Simulation summary

* the gas-phase ligand exchange GaH2(CH3) + AlH3 → GaH3 + AlH2(CH3): PBE0-D3(BJ)//ωB97X-D3(BJ) (remark: not checked against measurements) H(products) − H(reactants) at 298 K -12.0 kJ mol⁻¹
* gas-phase oxidative addition Ru(chd)(CO)2 + GeH4 → RuH(GeH3)(chd)(CO)2, chd: 1,3-cyclohexadiene: PW6B95-D3(BJ)//ωB97X-D3(BJ) (remark: the same calculation in ωB97M-V missed its lab check on transition metals' reaction enthalpies; a species has a lower, rearranged form) H(products) − H(reactants) at 298 K -96.4 kJ mol⁻¹
* insertion reaction B(CH3)3 + SiHCl → CH3B(CH3)SiHClCH3 in the gas phase: r2SCAN-D4//ωB97X-D3(BJ) H(products) − H(reactants) at 298 K -187.4 kJ mol⁻¹
* the gas-phase ligand exchange Ir(hfac)(CO)2 + SiH2Cl2 → IrCl(CO)2 + SiH2ClOC(CF3)(CHC(CF3)(O)), hfac: hexafluoroacetylacetonate: r2SCAN-D4//ωB97X-D3(BJ) (remark: not checked against measurements) H(products) − H(reactants) at 298 K 118.0 kJ mol⁻¹
* gas-phase reaction WO(CH3O)3Cl + CH3OH → WO(CH3O)4 + HCl: ωB97M-V//ωB97X-D3(BJ) (remark: this method missed its lab check on transition metals' reaction enthalpies) H(products) − H(reactants) at 298 K 17.3 kJ mol⁻¹, ΔGr at 1 bar and 100 °C 29.5 kJ mol⁻¹, ΔGr at 1 bar and 200 °C 32.9 kJ mol⁻¹, ΔGr at 1 bar and 300 °C 36.1 kJ mol⁻¹, ΔGr at 1 bar and 400 °C 39.2 kJ mol⁻¹
* the gas-phase protolysis Sn(CH3O)3(CH3) + CH3OH → Sn(CH3O)4 + CH4: ωB97M-V//ωB97X-D3(BJ) H(products) − H(reactants) at 298 K -20.7 kJ mol⁻¹, ΔGr at 1 bar and 100 °C -13.0 kJ mol⁻¹, ΔGr at 1 bar and 200 °C -9.7 kJ mol⁻¹, ΔGr at 1 bar and 300 °C -6.1 kJ mol⁻¹, ΔGr at 1 bar and 400 °C -2.3 kJ mol⁻¹
* ligand redistribution HfI4(g) + SiCl4(g) → HfClI3(g) + SiCl3I(g): r2SCAN-D4//ωB97X-D3(BJ) (remark: not checked against measurements) H(products) − H(reactants) at 298 K 3.4 kJ mol⁻¹
* gas-phase silylation reaction WBr5 + SiH2Cl2 → W(SiHCl2)Br4 + HBr: PW6B95-D3(BJ)//ωB97X-D3(BJ) (remark: not checked against measurements; strong spin-orbit coupling is left out; an atom bridges the metal and another atom in the product) H(products) − H(reactants) at 298 K 56.3 kJ mol⁻¹